DFT results

SrPt$_2$Al$_9$ in P6/mmm, using the SrCo$_2$Al$_9$ cell parameters | HSE06 | average DOS within approximately ±0.4 eV of the Fermi level: 0.266 states/eV per atom